{"compound": "YTaAl(1 0 0) surface", "space_group": "P4/nmm", "system": "8.1 Å thin film", "method": "HSE12", "electron work function [eV]": 3.48}
{"compound": "MgCd2Y3Cu3", "space_group": "Amm2", "method": "PET-MAD-S 1.6 (machine-learned potential)", "formation energy from the elements [eV per atom]": -0.31}
{"compound": "BaCa2LaNi", "space_group": "P4/mmm", "system": "neutral antisite Ca on the La sublattice (CaLa), 30-atom supercell, referenced to the pure elements", "method": "r2SCAN+SOC", "formation enthalpy [eV]": 0.33}
{"compound": "In2Sb2S3Te3", "space_group": "Pm", "system": "isolated sheet, 1L", "method": "HSE06+D3(BJ)", "remark": "doubtful: it includes the strain energy of another functional's geometry", "formation energy from the elements [eV per atom]": -0.23}
{"compound": "ZrMn6AlSn5", "space_group": "P-6m2", "system": "neutral antisite Al on the Sn sublattice (AlSn) (site 3 of 4), 39-atom supercell, referenced to the pure elements", "method": "r²SCAN", "remark": "doubtful: it includes the strain energy of another functional's geometry", "formation enthalpy [eV]": -0.49}
{"compound": "Mg8In3", "space_group": "C2/m", "method": "r²SCAN", "a [Å]": 9.904, "lattice parameter b [Å]": 4.466, "unit-cell parameter c [Å]": 11.46, "calculated density [g/cm³]": 3.645, "avg. NN distance rNN [Å]": 3.116, "β angle of the conventional unit cell [deg]": 104.4}
{"compound": "W4Mn5Cr3Ge2Si2", "space_group": "Fmm2", "method": "MACE-MPA-0 (machine-learned potential)", "isotropic shear modulus μ (Hill approximation) [GPa]": 79.86, "Young's modulus E in the Hill approximation [GPa]": 207.9, "highest Γ-point phonon frequency of the simulation cell [cm-1]": 265.0, "E_mix (ref. W2Mn4GeSi and W2Cr4GeSi, both P4/mmm) [meV per atom]": 1.943, "ν_VRH": 0.302, "polycrystalline P-wave velocity [km s⁻¹]": 5.032}
{"compound": "Co5Cu2(1 0 0) surface", "space_group": "Immm", "system": "3.7 Å thin film", "method": "AM05", "net spin moment [μB/atom]": 1.28}
{"compound": "MgLa2(0 0 1) surface", "space_group": "Cmcm", "system": "14.3 Å thin film", "method": "SCAN+rVV10", "computed bandgap energy [eV]": 0.00}
{"compound": "Fe5Sb4", "space_group": "I4/m", "method": "SevenNet-l3i5 (machine-learned potential)", "remark": "doubtful: it relaxed to a cell whose proportions differ from the given one's by over 8%", "single-crystal elastic constant C44 [GPa]": 34.36, "ν_VRH": 0.340, "polycrystalline P-wave velocity [km s⁻¹]": 3.374, "transverse acoustic velocity vT in polycrystalline form [km s⁻¹]": 1.662, "Debye temperature from elastic constants [K]": 215.1}
{"compound": "Rh2Ni3", "system": "(001) film, about 13 Å thick ({110} on the underlying cubic axes), with Cu for the outermost Ni", "method": "vdW-DF-cx", "net spin moment [μB/atom]": 0.16}
{"compound": "PdSbF6", "space_group": "Fm-3m", "method": "HSE06", "remark": "doubtful: the cells may be in different spin or electronic states, so their differences needn't come from the stated change", "density of states within about 0.2 eV of the Fermi energy [states/eV per atom]": 0.683}
{"compound": "TeSe2", "space_group": "C2", "system": "neutral Te interstitial, 24-atom cell", "method": "HLE17", "computed largest gap near EF [eV]": 0.516, "computed HOMO-LUMO gap [eV]": 0.516}
{"compound": "Mg2SeS", "space_group": "P-4m2", "method": "HSE06", "Debye temperature from elastic constants [K]": 306.7}
{"compound": "Ca2Pb4Te3Se3", "space_group": "Pmmm", "method": "r²SCAN", "computed bandgap energy [eV]": 1.14}
{"compound": "lacroixite (NaAlPO4F)", "system": "neutral F-site vacancy (VF), supercell size: 48 atoms", "method": "TM", "total spin moment per cell [μ_B]": 1, "max. atomic spin moment ms [μ_B]": 0.070}
{"compound": "gamma-indium monoselenide", "system": "Au on the In site (AuIn) (site 2 of 2), dopant: Au, 12.5%", "lab value": "undoped InSe (γ, R3m): band gap 1.29 eV", "method": "r²SCAN", "computed largest gap near EF [eV]": 0.382, "computed HOMO-LUMO gap [eV]": 0.094}
{"compound": "Zn4SSe3", "space_group": "P-43m", "system": "neutral antisite S on the Zn sublattice (SZn), supercell size: 32 atoms", "method": "r²SCAN", "computed largest gap near EF [eV]": 1.296, "computed HOMO-LUMO gap [eV]": 1.296}
{"compound": "Ga7N3P4", "space_group": "Cm", "system": "Pb on the Ga site (PbGa) (site 4 of 7), 1 of 21 replaced", "method": "GGA-PBEsol", "computed HOMO-LUMO gap [eV]": 0.000}
{"compound": "keithconnite (Pd20Te7)", "system": "Se on the Te site (SeTe) (12-fold site), 1 of 14 replaced", "method": "r²SCAN", "density of states within about 0.4 eV of the Fermi energy [states/eV per atom]": 0.428}
{"compound": "AgAlSnSe4", "space_group": "I-4", "system": "As on the Se site (AsSe), 1 of 20 replaced", "method": "HSE06", "a [Å]": 6.014, "unit-cell parameter c [Å]": 10.76, "mean distance between the dopant and its 3 nearest neighbours [Å]": 2.552, "volume change per atom [%]": 0.239}
{"compound": "CaRh2B2(0 1 0) surface", "space_group": "Fddd", "system": "4.6 Å thin film", "method": "MACE-MPA-0 (machine-learned potential)", "surface formation energy [J m⁻²]": 1.52}
{"compound": "V2Ni3(0 0 1) surface", "space_group": "Cmcm", "system": "4.1 Å thin film", "method": "PBEsol+DMFT", "maximum PM-phase persistent d-shell moment [μ_B]": 0.822, "maximum equal-time d-shell moment [μ_B]": 2.124, "quasiparticle mass enhancement factor m*/mb": 1.745}
{"compound": "TiSe (titanium monoselenide)", "space_group": "P-6m2", "system": "I on the Se site (ISe), 1 of 18 replaced", "method": "PET-OMat-S (machine-learned potential)", "substitution energy [eV]": 2.33}